First-principles data

* orthorhombic NiGe (space group Pnma): DFT (r2SCAN) 1D u_rms(Ni) at 298 K 0.074 angstrom, 1D u_rms(Ge) at 298 K 0.072 angstrom
* LiYbF4 (space group I41/a), at 300 K: DFT (r2SCAN) lattice thermal conductivity κ_L of an individual 100 nm crystallite along the a axis 3.3 W/mK, grain-interior phonon thermal conductivity parallel to b at 100 nm grain size 3.3 W/mK, c-axis lattice thermal conductivity of a single 100 nm grain 4.1 W/mK
* strontium silver chromium fluoride SrAg2CrF8 (space group P2/m): r2SCAN+U (remark: has imaginary modes) lowest phonon frequency ω_min (imaginary shown as negative) -32 cm-1
* SiF4 (space group I-43m): r2SCAN+rVV10 ω_max 1052 cm-1, highest long-wavelength LO phonon frequency ω_LO 1052 cm-1, mean vibrational frequency 397 cm-1, first-moment Debye temperature 761 K, width of the largest phonon bandgap 379 cm-1, ZPE 73.8 meV/atom